Compound	Symmetry	System	Method	Remark	Result
Hf6CNO	P312	-	DFT-HSE06	-	E_form -1.23 eV atom⁻¹
Al3N2As	P63mc	-	PBEsol+D3(BJ)	-	DOS within ~0.4 eV of E_F 0.134 states/eV per atom
Sr6Se3TeS2	C2/m	-	WC	doubtful: it includes the strain energy of another functional's geometry	E_form -2.04 eV atom⁻¹
CaSc2Ir3	P4/mmm	-	HSE12s	-	compression modulus 140 GPa
V5Ni	Cmmm	-	PBEsol+DMFT	-	largest screened d-shell local moment in the paramagnetic phase 0.297 μ_B; instantaneous d-shell moment (maximum over sites) 1.938 μ_B; mass enhancement m*/m 1.333
BiSb3S4TeSe	Cm	-	PET-OMat-S+D3(BJ) (machine-learned potential)	-	G_H 16.09 GPa; Young's modulus (Voigt–Reuss–Hill average) 41.38 GPa; highest Gamma-point phonon wavenumber of the calculated cell 253.6 cm⁻¹; formation energy referenced to the Cm phases of BiSb3S4Te2 and BiSb3S4Se2 1.702 meV atom⁻¹; ν (Hill average) 0.286
LuBrI2	P21/m	+1.5% biaxial strain in the (010) plane	rVV10	-	theoretical minimum direct band gap 2.405 eV
Mg3Co2Ga	P4/mmm	-	DFT-PBEsol	-	softest optical mode frequency at q = 0 (negative if unstable) 95.14 cm⁻¹
ZrTa2Rh9	P-3m1	-2% uniaxial deformation along [11-20]	PET-OMat-S (machine-learned potential)	-	strain energy 7.318 meV atom⁻¹; uniaxial stress (tension positive) -8.079 GPa
ordered Hg0.5Mg0.5Se	Pmc21	-	B3PW91	-	theoretical minimum direct band gap 1.899 eV
Ag2HgSiTe4	Pmn21	-	DFT-HSE06	-	theoretical E_gap 0.77 eV
Nb2Ag	I4/mmm	-	BEEF-vdW	-	DOS within ~0.2 eV of E_F 0.752 states/eV per atom